Calculated properties

With transition-state theory with Eckart tunneling on CCSD(T)//ωB97X-D3(BJ), we obtain for the gas-phase ligand-exchange reaction TiCl4 + SiH(CH3)3 → TiHCl3 + SiCl(CH3)3 (remark: not checked against measurements; its basis overbinds saddles with such heavy atoms, so the barrier is probably too low) a log₁₀[k_∞(100 °C)/(cm³ molec⁻¹ s⁻¹)] of -28.6, a log₁₀[k_∞(200 °C)/(cm³ molec⁻¹ s⁻¹)] of -25.5, a log₁₀[k_∞(300 °C)/(cm³ molec⁻¹ s⁻¹)] of -23.5 and a log₁₀[k_∞(400 °C)/(cm³ molec⁻¹ s⁻¹)] of -22.1.
With r2SCAN+rVV10, we obtain for an m-Hf0.5Zr0.5O2 (111) slab in vacuum (P21/c, 5 cation layers) (alternating Hf and Zr planes, 5 H2O adsorbed per 49 Å² cell on each surface) (remark: not checked against measurements; some molecules are loosely bound and turn easily; sensitive to the arrangement of H) a cation sublattice layer spacing L1–L2 (L1 at the face with the higher vacuum level E_vac) of 2.828 Å, a cation sublattice layer spacing L2–L3 (L1 at the face with the higher vacuum level E_vac) of 2.831 Å, a cation sublattice layer spacing L3–L4 (L1 at the face with the higher vacuum level E_vac) of 2.830 Å and a cation sublattice layer spacing L4–L5 (L1 at the face with the higher vacuum level E_vac) of 2.829 Å.
With r2SCAN+rVV10, we obtain for one Ti atom on free-standing pristine monolayer 1H-WS2 (at the transition state for passing through) an energy required to deform the sheet of 8.15 eV.
With r²SCAN, we obtain for a Ga atom (bonded to 4 O; 3.58 Å from the defect) at an O vacancy (charge 0; the missing O was bonded to 1 In and 2 Zn; nearest metals Zn at 1.7 Å, Zn at 1.7 Å, In at 2.5 Å, Ga at 3.6 Å and Zn at 3.6 Å) in amorphous InGaZnO4 (cooled at 270 K/ps) (remark: not checked against measurements; a learned potential made the glass; with the core hole its sign may differ) a ΔE_B(Ga 1s, initial state) with respect to the pristine-film Ga average of 0.14 eV and an initial-state gallium 1s core-electron binding energy minus that of the same atom without the defect of 0.04 eV.
Calculations on an In atom (bonded to 6 O; 3.89 Å from the defect) at an O vacancy (charge +2; the missing O was bonded to 1 In, 1 Ga and 2 Zn; nearest metals Zn at 1.9 Å, In at 2.4 Å, Zn at 2.8 Å, Ga at 2.8 Å and Ga at 3.6 Å) in amorphous In-Ga-Zn oxide (In:Ga:Zn = 2:1:1) with HSE06 on r2SCAN geometries (remark: such values missed their lab check, which had only other elements; a learned potential made the glass; includes a lasting rearrangement of the glass) yield a ¹¹⁵In quadrupolar coupling constant C_Q of -199 MHz.
Calculations on the gas-phase ion-pair formation e⁻ + OiPr → MeCHO⁺ + CH3⁻ + e⁻ (parent molecule: isopropoxyl radical) with r2SCAN-D4//ωB97X-D3(BJ) (remark: not checked against measurements) yield an E_th (thermochemical, 0 K) of 10.26 eV.
With r2SCAN+rVV10, we obtain for wurtzite AlN with 8.33% Zn and 8.33% Si on the cation sublattice ((0001)-oriented film at 0% biaxial strain, single Al40Zn4Si4N48 special quasirandom structure) a V/N_cation of 20.77 Å3, a c/a of 1.609, an internal parameter u averaged over the cell of 0.3806 and an average in-plane stress (positive = tensile, negative = compressive) of -0.1 GPa.
With HSE06 on r2SCAN+rVV10 geometries, we obtain for a T-phase (P42/nmc) ZrO2 (001) film with 6 layers of metal ions and vacuum on both sides (both surfaces with 1 × (2 Cl in place of one O) per 26 Å² cell each, indexed to a 3.6 Å × 3.6 Å × 5.2 Å cell) (remark: not checked against measurements; it may have no barrier to the lower form; only metastable; the k-mesh can miss a band edge) a mean electron affinity χ of the two faces, referenced to the bulk conduction band minimum of 4.47 eV.
Calculations on the loss of O⁻ from HCOF on gas-phase electron attachment to leave neutral CHF with ωB97M-V//ωB97X-D3(BJ) (remark: not checked against measurements) yield an E_th (thermochemical, 0 K) of 6.50 eV.
With RPBE//rev-vdW-DF2, we obtain for the formation of SiClN(C(CH3)(NCH(CH3)2))(CH(CH3)2)* and Cl* from SiCl2N(C(CH3)(NCH(CH3)2))(CH(CH3)2)* on the NiSi(111) surface terminated by Ni and Si atoms (remark: the barrier may be too low, as DFT didn't follow the whole path) an activation barrier relative to the adsorbed reactant of 0.45 eV.
Calculations on the loss of F⁻ from MoF4Cl on gas-phase electron attachment to leave neutral MoF3Cl with PBE0-D3(BJ)//ωB97X-D3(BJ) (remark: not checked against measurements) yield an E_th (thermochemical, 0 K) of 0.55 eV.
With HSE06 on r2SCAN geometries, we obtain for an In atom (bonded to 5 O; 3.25 Å from the defect) at an O vacancy (charge 0; the missing O was bonded to 2 In and 2 Zn; nearest metals Zn at 1.7 Å, In at 1.8 Å, In at 2.0 Å, Zn at 2.4 Å and Zn at 3.1 Å) in amorphous oxide with a metal composition of In:Ga:Zn = 5:1:6 (remark: such values missed their lab check, which had only other elements; a learned potential made the glass) a ¹¹⁵In quadrupolar coupling constant C_Q of -166 MHz.
With ωB97M-V//ωB97X-D3(BJ), we obtain for gaseous AlMe2(NSi2H6) (name: (disilylamido)dimethylaluminium) an Al 3p contribution to the orbital occupied by the extra electron at the optimized anion geometry of 51 %, an Al 3s contribution to the orbital occupied by the extra electron at the optimized anion geometry of 18 %, a H 1s contribution to the orbital occupied by the extra electron at the optimized anion geometry of 6 %, a C 2p contribution to the orbital occupied by the extra electron at the optimized anion geometry of 5 %, an excess-electron MO fraction outside the free atoms' occupied AO shells (optimized anion) of 10 % and a r.m.s. radius of the attached electron's orbital in the geometry-optimised anion of 2.3 Å.
With LDA, we obtain for the tetragonal polymorph of ZrO2 (P42/nmc) with titanium replacing 6.25% of the host cations (cell and ions relaxed to zero stress, single Zr30Ti2O64 SQS cell) (remark: not checked against measurements; the cell is held, and may deform if free) a mean electronic dielectric constant of 5.68.
Calculations on Zn on Be's site in wurtzite BeO (P63mc) (charge -2, no free-carrier scattering, 1e20 defects/cm³) with HSE06 (partly with r2SCAN force constants) + T-matrix and Boltzmann transport (remark: the same calculation in r2SCAN missed its lab check on dopants that give free carriers; the defect's scattering is probably a little low) yield a mode-averaged phonon-defect scattering rate at ν = 3 THz of 14 ns⁻¹, a mode-averaged phonon-defect scattering rate at ν = 4 THz of 430 ns⁻¹, a mode-averaged phonon-defect scattering rate at ν = 6 THz of 130 ns⁻¹, a mode-averaged phonon-defect scattering rate at ν = 8 THz of 240 ns⁻¹, a mode-averaged phonon-defect scattering rate at ν = 12 THz of 200 ns⁻¹ and a mode-averaged phonon-defect scattering rate at ν = 16 THz of 250 ns⁻¹.
With GGA-PBEsol, we obtain for a rutile TiO2/HfO2 (001) superlattice (7 and 1 cation planes in turn, stress-free, space group Pmna, the ideal rutile cell's axes a ≤ b, single domain at 0 K and fixed strain) (remark: the same calculation in r2SCAN+rVV10 missed its lab check; undoped rutile TiO2 comes out much too soft) a static relative permittivity ε_r (lowest principal value) of 155, a second-largest eigenvalue of the total (electronic + ionic) dielectric tensor of 173 and a largest eigenvalue of the static dielectric tensor of 338.